{"formula": "Ce(C2F3O2)(H2O)8²⁺ (aq)", "case": "tricapped trigonal prismatic, doublet, ligand bound by 1 carboxyl O; ligand, in any protonation state: trifluoroacetate", "xc": "B3LYP-D4/C-PCM with no outer waters", "bond distance d(O–H) for the H with the most positive atomic charge [Å]": 0.971, "zero-point energy correction [kJ mol⁻¹]": 574.6, "coordination number of the Ce center": 9}
{"formula": "aqueous [CuF2(H2O)4]⁺", "case": "octahedral, triplet", "xc": "B3LYP-D4/C-PCM with no outer waters", "bond distance d(O–H) for the H with the most positive atomic charge [Å]": 0.976, "zero-point energy correction [kJ mol⁻¹]": 275.8, "coordination number of the Cu center": 6}
{"formula": "Rh(NO3)(H2O)5²⁺ (aq)", "case": "octahedral, singlet, ligand bound by 1 O; ligand, in any protonation state: nitrate", "xc": "B3LYP-D4/C-PCM with no outer waters", "bond distance d(O–H) for the H with the most positive atomic charge [Å]": 0.976, "zero-point energy correction [kJ mol⁻¹]": 384.1, "coordination number of the Rh center": 6}
{"formula": "[Pb(H3SiO4)(OH)(H2O)2] species in an aqueous medium", "case": "seesaw, singlet, ligand bound by 1 O, protonated at O ×3; ligand, in any protonation state: silicate", "xc": "B3LYP-D4/C-PCM with no outer waters", "bond distance d(O–H) for the H with the most positive atomic charge [Å]": 0.971, "zero-point energy correction [kJ mol⁻¹]": 280.3, "coordination number of the Pb center": 4}
{"formula": "aqueous [Ba(C3H3O4)(H2O)8]⁺ ion", "case": "capped square antiprismatic, singlet, ligand bound by 1 carboxyl O, protonated at carboxyl O; ligand, in any protonation state: malonate", "xc": "B3LYP-D4/C-PCM with no outer waters", "bond distance d(O–H) for the H with the most positive atomic charge [Å]": 0.970, "zero-point energy correction [kJ mol⁻¹]": 660.6, "coordination number of the Ba center": 9}
{"formula": "[VOF(OH)3]²⁻(aq)", "case": "distorted square pyramidal, doublet", "xc": "B3LYP-D4/C-PCM with no outer waters", "bond distance d(O–H) for the H with the most positive atomic charge [Å]": 0.968, "zero-point energy correction [kJ mol⁻¹]": 114.8, "coordination number of the V center": 5}
{"formula": "aqueous [Ca(HSO4)(H2O)7]⁺", "case": "square antiprismatic, singlet, ligand bound by 1 sulfuryl O, protonated at sulfuryl O; ligand, in any protonation state: sulfate", "xc": "B3LYP-D4/C-PCM with no outer waters", "bond distance d(O–H) for the H with the most positive atomic charge [Å]": 0.971, "zero-point energy correction [kJ mol⁻¹]": 513.6, "coordination number of the Ca center": 8}
{"formula": "[Ti(C6H4O2)2(OH)(H2O)]⁻ in aqueous solution", "case": "distorted octahedral, singlet, ligand bound by 4 phenolic O; ligand, in any protonation state: catecholate", "xc": "B3LYP-D4/C-PCM with no outer waters", "bond distance d(O–H) for the H with the most positive atomic charge [Å]": 0.971, "zero-point energy correction [kJ mol⁻¹]": 555.8, "coordination number of the Ti center": 6}
{"formula": "[Zr(C9H6NO)(OH)3(H2O)] species in an aqueous medium", "case": "distorted octahedral, singlet, ligand bound by 1 phenolic O and 1 ring N; ligand, in any protonation state: 8-hydroxyquinolinate", "xc": "B3LYP-D4/C-PCM with no outer waters", "bond distance d(O–H) for the H with the most positive atomic charge [Å]": 0.971, "zero-point energy correction [kJ mol⁻¹]": 498.9, "coordination number of the Zr center": 6}
{"formula": "[Pt(C2H8N2)(OH)4] species in an aqueous medium", "case": "octahedral, singlet, ligand bound by 2 amine N; ligand, in any protonation state: ethylenediamine", "xc": "B3LYP-D4/C-PCM with no outer waters", "bond distance d(O–H) for the H with the most positive atomic charge [Å]": 0.971, "zero-point energy correction [kJ mol⁻¹]": 447.9, "coordination number of the Pt center": 6}
{"formula": "Co(C3H3O4)(H2O)5²⁺ (aq)", "case": "octahedral, singlet, ligand bound by 1 carboxyl O, protonated at carboxyl O; ligand, in any protonation state: malonate", "xc": "B3LYP-D4/C-PCM with no outer waters", "bond distance d(O–H) for the H with the most positive atomic charge [Å]": 0.975, "zero-point energy correction [kJ mol⁻¹]": 520.0, "coordination number of the Co center": 6}
{"formula": "[ZnI2(H2O)2] species in an aqueous medium", "case": "tetrahedral, singlet", "xc": "B3LYP-D4/C-PCM with no outer waters", "bond distance d(O–H) for the H with the most positive atomic charge [Å]": 0.973, "zero-point energy correction [kJ mol⁻¹]": 132.3, "coordination number of the Zn center": 4}
{"formula": "Co(C5H7O2)(H2O)4²⁺ (aq)", "case": "octahedral, singlet, ligand bound by 2 carbonyl O; ligand, in any protonation state: acetylacetonate", "xc": "B3LYP-D4/C-PCM with no outer waters", "bond distance d(O–H) for the H with the most positive atomic charge [Å]": 0.975, "zero-point energy correction [kJ mol⁻¹]": 570.2, "coordination number of the Co center": 6}
{"formula": "[Ce(C2H6O2)(H2O)6]3+ in water", "case": "distorted square antiprismatic, doublet, ligand bound by 2 alcohol OH, protonated at coordinated alcohol O ×2; ligand, in any protonation state: ethylene glycol", "xc": "B3LYP-D4/C-PCM with no outer waters", "bond distance d(O–H) for the H with the most positive atomic charge [Å]": 0.971, "zero-point energy correction [kJ mol⁻¹]": 599.7, "coordination number of the Ce center": 8}